DFT results

Crystal & System & Method & Remark & Result \\
\hline
Ir & Mg–vacancy pair (V$_{Ir}$–Mg$_{Ir}$), in the lowest-energy configuration along its migration path & DFT (PBEsol) & this method missed its lab check & relaxation volume -3.8 Å³ \\
uncovered W(110) substrate & one impact of a neutral 5 eV Cl atom, θ$_i$ = 0° from the normal, aim point 0.1 Å off the topmost W, impact parameter b = 0.10 Å (top W) and 1.48 Å (W, 2.1 Å deep), T$_{slab}$ = 0 K, depth = 0 at the topmost host atom, positive downward & r2SCAN molecular dynamics & one trajectory, not a mean & gain in potential energy (at 62.2 fs) -1.11 eV; gain in potential energy (at 106.9 fs) 1.77 eV \\
first transition state (TS1) for OH⁻ attack on SiH(GeH$_3$)F-GeH$_3$ (a cluster representing SiGe) leading to Si–Ge bond rupture in water & 3 further explicit waters, etchant at 1 mol/L, associative path; at this point: Si-O forms and 2 H transfers & B3LYP-D4/C-PCM & - & Si-Ge distance (bond to the leaving group) 2.389 Å; magnitude of the imaginary frequency 740 cm-1; Si-O distance (forming bond) 2.490 Å; angle between the forming bond and the bond to the leaving group 81 degrees \\
a-GaZnO (Ga:Zn = 5:1) & Ga atom (bonded to 5 O; to 4 O without the defect; 3.42 Å from the defect) at interstitial H (charge -1; as H on metal; nearest metals Ga at 1.6 Å, Ga at 2.1 Å, Ga at 3.0 Å, Ga at 3.1 Å and Zn at 3.3 Å) & DFT (r2SCAN) & not checked against measurements; a learned potential made the glass; usually not the lowest form at this charge; includes a lasting rearrangement of the glass; without the cell's charged background, about 0.2 eV higher per unit of positive charge; with the core hole its sign may differ & initial-state Ga 1s binding-energy shift (relative to its element's mean in the defect-free film) -0.20 eV; initial-state Ga 1s binding-energy shift (relative to the same atom without the defect) -0.22 eV \\
gas-phase dissociation TiCl3(NEtMe)⁺ → TiCl2(NEtMe)⁺ (rearranged) + Cl & - & ωB97M-V//ωB97X-D3(BJ) & not checked against measurements; the ion is at best metastable & dissociation energy at 0 K 2.84 eV \\
the reaction Ti(N(CH3)2)3Cp(g) + 2 SiHCl3(g) + 3 H2(g) → TiSi2(s) + 3 CH3NCH2(g) + 5/2 C2H4(g) + 6 HCl(g) & - & CCSD(T) with measured sublimation enthalpies and rev-vdW-DF2's formation energy of the solid & - & reaction enthalpy at 298 K 8.02 eV \\
gaseous SiMe3(OAc) & name: (acetato)trimethylsilane & B2GP-PLYP-D3(BJ)//ωB97X-D3(BJ) & not checked against measurements & vertical ionization energy 10.23 eV; adiabatic ionization energy 8.96 eV \\
GaP & substitutional Al on the Ga site (Al$_{Ga}$), charge q = 0, n$_{def}$ = 1×10²⁰ cm⁻³ & HSE06 (partly with r2SCAN force constants) + T-matrix and Boltzmann transport & the same calculation in r2SCAN missed its lab check & lattice thermal conductivity at 300 K (with only the defect's mass change) 84.1 W/(m K); lattice thermal conductivity at 300 K (with only the defect's force-constant change) 112 W/(m K) \\
a free-standing (101) film of 8 cation layers cut from polar orthorhombic (Pca21) Hf0.5Zr0.5O2 & polar axis c, Hf and Zr in alternate planes, with 4 H2O taken up on each face and 1 × (H⁺ taken off on the positive face and H⁺ added on the negative face) per 37 Å² cell & r2SCAN+rVV10 & not checked against measurements & mean bond length in cation layer 7 (counted from the polarization's positive face) 2.139 Å; mean bond length in cation layer 8 (counted from the polarization's positive face) 2.137 Å \\
α-cristobalite SiO$_2$ (101) with silanol number α$_{OH}$ = 4.9 nm⁻² (single silanols) & surface O atom (bonded to H and Si, and to Hf of the adsorbate; donating an H bond to O; level with the adsorbate-free surface's top heavy atom) beside the adsorbed product of the step Ge-O-H* + HfCl4 → Ge-O-HfCl3* + HCl (earlier: GeCl4 binds at O-H and loses Cl as HCl, then H2O replaces the grafted group's Cl with OH, releasing HCl (three times)), adsorbed at an areal density of 0.61/nm² & HSE06 ΔSCF on r2SCAN+rVV10 geometries & its lab check passed, but had no case like this; the product may have lower forms & core-level O 1s binding energy (from the vacuum level of the adsorbate-free surface, calibrated to one measured line) 539.57 eV; core-level O 1s binding-energy shift (relative to the substrate's own line) 1.62 eV \\
Ru(0001), with a quarter layer of O in hcp hollows (2×2) & O atom (bonded to O, and to Ru of the surface) of intact adsorbed O2, coverage 0.99 per nm² & r2SCAN on r2SCAN+rVV10 geometries & at best metastable, as a reacted form is lower & Bader charge of O (ground state) -0.40 e; Bader charge of O (with the core hole, counting its charge) -0.32 e; adsorbate's gain of Bader electrons with the core hole (which overstates the charge transfer) 0.83 \\
a-InGaO (In:Ga = 2:1) & O atom (bonded to 1 In and 2 Ga; 3.53 Å from the defect) at interstitial H (charge -1; as a hydroxyl; nearest metals Ga at 2.4 Å, In at 2.5 Å, Ga at 2.6 Å, In at 2.6 Å and In at 2.7 Å) & LAK on r2SCAN geometries & such values missed their lab check; a learned potential made the glass; metals trap two of the electrons, and in HSE06 such forms are almost never as stable as charge +1 & quadrupole coupling C_Q of ¹⁷O -3.46 MHz \\
β-Si$_3$N$_4$(10$\bar{1}$0) after adsorption of 6.0 chlorine atoms per nm² on the clean surface & simulation cell with a 1.32 nm² cross-section parallel to the surface & r2SCAN+rVV10 & a rebuilt layer, which a real surface needn't reach & mean Bader charge before the modification (surface Si bonded to 1 Cl of the added atoms) 3.12 e; mean Bader charge after the modification (surface Si bonded to 1 Cl of the added atoms) 3.17 e; mean length of the intact back bonds to N before the modification (surface Si bonded to 1 Cl of the added atoms) 1.666 Å; mean length of the intact back bonds to N after the modification (surface Si bonded to 1 Cl of the added atoms) 1.734 Å \\
Σ3 [1$\bar{1}$0] tilt ATGB in fcc Al with (11 11 $\bar{1}$) and (115) terminating planes & - & DFT (PBEsol) & not checked against measurements & work of separation 1.99 J/m² \\
aqueous conversion of [Cu(C4H5O6)(H2O)5]⁺ (octahedral, doublet, ligand bound by 1 carboxyl O, protonated at alcohol O ×2 and carboxyl O) to [Cu(C4H5O6)(H2O)3]⁺ (octahedral, doublet, ligand bound by 2 alcohol OH and 1 carboxyl O, protonated at carboxyl O and coordinated alcohol O ×2) & balanced by liquid water; ligand, in any protonation state: L-tartrate & ωB97M-V/SMD//B3LYP-D4 with no outer waters & not checked against measurements & standard Gibbs energy change at 25 °C 5.8 kJ/mol \\
bare TiN(100) surface & reaction [C5H7O2]* + RuCp2 → C5H5* + [C5H7O2]Ru(C5H5)* (RuCp2 = bis(cyclopentadienyl)ruthenium) at a full inhibitor layer of acetylacetone (enol) (bound by Hacac → C5H7O2* + ½ H2; 3.4 per nm²), surface cell area 1.78 nm², p = 10 Pa & transition-state theory on rev-vdW-DF2//r2SCAN+rVV10 & not checked against measurements; from a constrained structure, not a true saddle; the final products' energy is unknown; with estimated vibrations & log10 of the net rate per site in s⁻¹, ignoring competing reactions (150 °C) -66.8; log10 of the net rate per site in s⁻¹, ignoring competing reactions (250 °C) -54.0; log10 of the net rate per site in s⁻¹, ignoring competing reactions (350 °C) -45.2 \\
gaseous 1,3-C4H6 & name: 1,3-butadiene & ωB97M-V without VV10//ωB97X-D3(BJ) & - & dipole moment 0.00 D; mean static electronic polarizability 8.35 Å³ \\
TiO$_2$:Al (rutile, 2 Al_Ti + 1 V_O in 16 f.u.) & lowest-energy configuration found, (101) film strained 50% of the way to the RuO$_2$ lattice, space group P1, ideal rutile axes & DFT (PBEsol) & not checked against measurements; the rutile cell can't hold a distortion that may lower it; for one orientation of the dopants; the cell is polar, so this may be a frozen ferroelectric's response; undoped rutile TiO2 comes out much too soft; includes local shifts around the defects & ionic polarization from formal charges 8.9 μC/cm² \\
amorphous In-Ga-Zn oxide (In:Ga:Zn = 1:3:2) & O atom (bonded to 1 In, 1 Ga and 2 Zn; 3.40 Å from the defect) at an O vacancy (charge +2; the missing O was bonded to 1 In and 2 Ga; nearest metals Ga at 2.3 Å, In at 2.3 Å, Ga at 2.8 Å, Ga at 3.2 Å and Ga at 3.2 Å) & DFT (r2SCAN) & not checked against measurements; a learned potential made the glass; without the cell's charged background, about 0.2 eV higher per unit of positive charge; with the core hole its sign may differ & initial-state O 1s binding-energy shift (relative to its element's mean in the defect-free film) 0.60 eV; initial-state O 1s binding-energy shift (relative to the same atom without the defect) -0.08 eV \\
substitutional F on the O site at the (101)-oriented head-to-tail 90° domain wall of tetragonal PbTiO$_3$ & q = +1, defect at (x, y, z) = (0.5, 0, 0.5) in the nonpolar parent cell, 1 defect/89 Å² of DW & r2SCAN+rVV10 & not checked against measurements; the periodic cell distorts the wall's potential step; uncorrected for its images' field, which can attract the wall & binding energy to the wall (positive if they attract) 0.073 eV; size of its energy difference between the two domains 0.001 eV \\
clean Ru(0001) vs. amorphous HfO$_2$ with 6.7 OH/nm² & initial uptake of HfCl4 after the inhibitor bis(dimethylamino)dimethylsilane (100 Pa; a full layer wherever it stays), partial pressure of the precursor: 10 Pa & transition-state theory on r2SCAN+rVV10 (no better than guessing on published processes) & this method missed its lab check on sticking probabilities; first steps on ideal surfaces, not a film's selectivity; one patch of a glass that a learned potential made; the limits are for a further step that takes 1 s or no time; this approach missed its lab check on selectivity; uptake on HfO2 may be too high; uptake on Ru(0001) may be too high & lower limit of log10 of the uptake rate on Ru(0001) over that on HfO2 (250 °C) -3.0; lower limit of log10 of the uptake rate on Ru(0001) over that on HfO2 (350 °C) -5.2; upper limit of log10 of the uptake rate on Ru(0001) over that on HfO2 (250 °C) 0.0; upper limit of log10 of the uptake rate on Ru(0001) over that on HfO2 (350 °C) 0.0 \\
freestanding HfO$_2$ membrane with (100) faces and 6 cation layers, derived from the antipolar orthorhombic Pbca polymorph & reference cell for hkl: 10.0 × 5.2 × 5.0 Å, adsorbate loading per face: 2 HF per 26 Å² & r2SCAN+rVV10 & the same calculation in HSE06 missed its lab check; sensitive to the arrangement of H; the k-mesh can miss a band edge & ionisation energy (from the bulk band edge, mean of both faces) 8.11 eV \\
SiOC(CF$_3$)(CHC(CF$_3$)(O))* → hfac* + Si* on the Rh(211) surface & hfac: hexafluoroacetylacetonate & r2SCAN+rVV10//rev-vdW-DF2 & not checked against measurements; the slab's lower magnetic state isn't used & reaction energy (each species adsorbed separately) 0.30 eV \\
gas-phase reaction TaF4(NHtBu) → TaF4(NH2) + Me2C=CH2 & - & r2SCAN-D4//PBE0-D3(BJ) & not checked against measurements & reaction enthalpy at 298 K 63.4 kJ/mol \\